Calculated properties

| crystal | system | method | remark | electron affinity (EA) [eV] |
|---|---|---|---|---|
| WSeTe | free-standing 2D crystal, bilayer, one layer rotated by 180°, Te at the hollow site | HSE06@PBE | doubtful | 4.1 |